Calculated properties

- YLuV2Se8 (I-4, #82): DFT (LDA) (remark: doubtful: the cell and its end members may not have kept one structure) energy of mixing from YVSe4 and LuVSe4 in the I41/a structure 0.354 meV/atom